Calculated properties

CMo$_{2}$NTa$_{2}$ [P-3m1, No. 164] / PBEsol / K$_{0}$: 277 GPa
C$_{3}$Hf$_{4}$O$_{2}$Zr$_{2}$ [C2, No. 5] / r2SCAN / K$_{0}$: 202 GPa
FeCo5Al6 [Cmmm] / PBEsol / K$_{0}$: 195 GPa
Ni-Cu-Au-Al compound Ni$_{4}$CuAuAl$_{10}$ [C2, No. 5] / PET-OMat-S (machine-learned potential) / K$_{0}$: 122 GPa
Ru-Bi-Pb compound Ru$_{4}$Bi$_{7}$Pb [Cm, No. 8] / PBEsol / K$_{0}$: 102 GPa
CuMnTe$_{2}$ (copper manganese telluride) [P-4m2, No. 115] / PBEsol / K$_{0}$: 56 GPa
Ti-Co-Pt-Al compound TiCoPtAl [I-4m2, No. 119] / r2SCAN / K$_{0}$: 205 GPa
Sc4CS3 [Cmmm] / HISS / K$_{0}$: 121 GPa
Pd2AuCu2 [C2/m] / PET-MAD-S 1.6 (machine-learned potential) / K$_{0}$: 146 GPa
CaMgC$_{3}$ (calcium magnesium carbide) [Pmn2$_{1}$, No. 31] / LDA / K$_{0}$: 79 GPa
Zr$_{3}$TiV$_{8}$N$_{4}$ (zirconium titanium vanadium nitride) [I4mm, No. 107] / PET-OMat-S (machine-learned potential) / K$_{0}$: 195 GPa
Pb$_{7}$S$_{2}$Se$_{4}$SnTe$_{2}$ [I4/mmm, No. 139] / PET-MAD-S 1.6 (machine-learned potential) / K$_{0}$: 45 GPa
Br$_{2}$OY$_{2}$ [C2/m, No. 12] / rVV10 / K$_{0}$: 34 GPa
D022 Ni$_{3}$W / MEAM (force field) / K$_{0}$: 318 GPa
Ba-Ca-Zn-Sn compound BaCa$_{3}$Zn$_{4}$Sn$_{4}$ [C2/m, No. 12] / PET-OMat-S (machine-learned potential) / K$_{0}$: 39 GPa
BrLiO$_{2}$Po [P2$_{1}$/m, No. 11] / PET-MAD-S 1.6 (machine-learned potential) / K$_{0}$: 41 GPa